{"compound": "B1 sodium hydride", "method": "r2SCAN", "calculated direct band gap [eV]": 5.26}
{"compound": "SnMnP2", "space_group": "I-42d, #122", "method": "r2SCAN", "calculated direct band gap [eV]": 1.40}